AlCoCuRu (I4/mmm, #139)
functional: optB86b-vdW
net magnetization: 0.4 μB per atom